crystal, case, method, remark, result
V_O–2H complex near the Al2O3/Al0.25Ga0.75N(0001) interface, "0.8 Å into the amorphous Al2O3 from interface 1, the Ga face, (0001), of Al0.25Ga0.75N against Al2O3", TASK, one site in one model; a metastable level in HSE06; the passivant doesn't stay bonded at the defect; includes a wider rearrangement of the stack; its depth differs with its charge; the same calculation in HSE06 missed its lab check, "ε(+4/+3) − E_VBM, Al0.25Ga0.75N 2.10 eV; ε(+3/+2) − E_VBM, Al0.25Ga0.75N 0.00 eV"
V_Al near the SiO2/Al0.25Ga0.75N interface on the polar faces of Al0.25Ga0.75N, "3.9 Å into the Al0.25Ga0.75N from interface 2, the N face, (000-1), of Al0.25Ga0.75N against SiO2, at a site bonded to 4 N", HSE06, one site in one model; not converged with the cell's size; an unsure charge correction; this method missed its lab check, "ε(-2/-3) − E_VBM, Al0.25Ga0.75N 2.11 eV; E_CBM(Al0.25Ga0.75N) − ε(-2/-3) 1.61 eV; (-2/-3) charge transition level above the a-SiO2 VBM 3.04 eV; thermodynamic transition level (-2/-3), energy below the conduction band minimum of amorphous SiO2 4.43 eV"